Task: estimate the rev-vdW-DF2 result for Al(N(CH3)2)Cp adsorbed on Al-terminated Al3Ta(110).
Answer: d(Al_ads–Ta_surf), shortest 2.63 angstrom, minimum Al(ads)-Al(surf) bond distance 2.73 angstrom, d(N_ads–Al_surf), shortest 2.04 angstrom, r(Al–N) within the adsorbate 1.97 angstrom, r(C–N) within the adsorbate 1.48 angstrom and maximum Al-C bond length within the adsorbate 2.52 angstrom